Calculated properties

1. CaO3Si [C2/c]: r2SCAN E_hull 41 meV per atom, cohesion energy 6.29 eV per atom, theoretical density 3.09 g/cm³ [expt.: CaO3Si (phase not stated): density 2.92 g/cm³]
2. IrRh2Ta3 [P4/mmm]: r2SCAN reflectivity at 450 nm 56 %, reflectivity at 550 nm 55 %, reflectivity at 633 nm 49 %, reflectivity at 650 nm 48 %